Simulation summary

* K3S6ScTb2 [#12]: r²SCAN+rVV10 volume 25 Å³/atom
* Na2SiTe4Zn [#121]: r²SCAN+rVV10 volume 28 Å³/atom
* CO5Sc5 [#12]: r2SCAN volume 12 Å³/atom
* AgBr5CoK [#15]: r²SCAN+U+rVV10 volume 30 Å³/atom
* Fe4Ti5W [#123]: r2SCAN volume 13 Å³/atom
* In2PdPt8 [#71]: r2SCAN volume 17 Å³/atom
* Ni3PdZr4 [#25]: r2SCAN volume 17 Å³/atom
* Sc5Ga2Si [I4/mcm]: r2SCAN volume 20 Å³/atom
* CuPdRh [#129]: r2SCAN volume 13 Å³/atom
* Ba2Cr2CuF14Mg [#15]: r²SCAN+U volume 13 Å³/atom
* CuNi2Se4 [#65]: r2SCAN volume 18 Å³/atom
* Na4ZnMnO6 [C2]: r²SCAN+U volume 11 Å³/atom
* La4Ru2Ag [P1]: r2SCAN volume 28 Å³/atom
* F3O3V2 [#1]: r²SCAN+U volume 13 Å³/atom
* Cl8CuMn3 [#12]: r²SCAN+U+rVV10 volume 22 Å³/atom
* AcInNa2S4 [#74]: r2SCAN volume 24 Å³/atom